{"compound": "Sb4SSeTe4", "space_group": "R3m", "system": "neutral S-on-Se antisite, 40-atom cell", "method": "r2SCAN+D3(BJ)", "computed energy separation between the highest filled and lowest empty states [eV]": 0.160}